First-principles data

Co2MnTe6 (C2/m); r2SCAN+rVV10; electrons per atom (filled shells, Te 5p): 4.2; band centre from the Fermi level (filled shells, Te 5p): -3.12 eV
La2MgCrO6 (C2/m); r2SCAN+U; distance to the next valence band of its spin: 0.04 eV
tetragonal Zr2RuCu (No. 123); DFT-r2SCAN; quadrupole coupling size (Ru): 12.9 MHz; highest NQR line (Ru): 3.86 MHz; field gradient Vzz (Cu): -1.06 ×10²¹ V/m²; field gradient's asymmetry (Cu): 0.00; quadrupole coupling size (Cu): 5.65 MHz; highest NQR line (Cu): 2.83 MHz
Y4Pd3Pt (Pm); DFT-r2SCAN; shear modulus: 29.7 GPa; Young's modulus: 80.7 GPa; Poisson ratio: 0.36; density: 8.14 g/cm³; hydrostatic bulk modulus: 92.9 GPa; universal anisotropy index: 0.50
monoclinic CoPSe (No. 14); DFT-r2SCAN; elastic constant (C46): -22.6 GPa
triclinic C20H20Br4O8 (No. 2); r2SCAN+rVV10 shifted to the HSE06 gap; calculated onset above band gap: 0.00 eV; onset of direct absorption at 10 per μm: 2.25 eV; direct absorption at 589 nm: 0.00 per μm; efficiency of an ideal solar cell 0.5 μm thick by direct absorption: 13.5 %
BaAu2Zn9 (I41/amd); DFT-r2SCAN; mean Bader charge (Ba): 1.19 e; mean Bader charge (Au): -1.06 e; mean Bader charge (Zn): 0.10 e
orthorhombic (NH4)2Cd3(SO4)3(OH)2·2H2O (No. 36); r2SCAN+rVV10; calculated band gap: 4.16 eV